Computed values

According to DFT (r2SCAN), ordered Cd$_{0.8}$Hg$_{0.2}$S [R3m] has a wavenumber of the lowest-lying optical phonon at the Brillouin zone centre (negative if imaginary) of 21.68 cm-1, a direction-averaged lattice contribution to the thermal conductivity at 300 K of 2.893 W/m·K, a lattice thermal conductivity perpendicular to the c axis at 300 K of 3.589 W/m·K and an isotropic average of the lattice thermal conductivity tensor at 300 K in the absence of isotopic disorder of 2.970 W/m·K.